Simulation summary

CeNi (#63) by r2SCAN -> average atomic basin volume of cerium from Bader analysis 21.9 Å3, average atomic basin volume of nickel from Bader analysis 19.1 Å3
Ni2PtSc5 (#140) by r2SCAN -> average atomic basin volume of scandium from Bader analysis 12.5 Å3, average atomic basin volume of nickel from Bader analysis 24.0 Å3, average atomic basin volume of platinum from Bader analysis 39.0 Å3
Au2Sr (#74) by r2SCAN -> average atomic basin volume of strontium from Bader analysis 18.8 Å3, average atomic basin volume of gold from Bader analysis 27.7 Å3
Ni5O4(AsO4)2 (C2) by r2SCAN+U -> average atomic basin volume of nickel from Bader analysis 7.9 Å3, average atomic basin volume of arsenic from Bader analysis 7.7 Å3, average atomic basin volume of oxygen from Bader analysis 12.3 Å3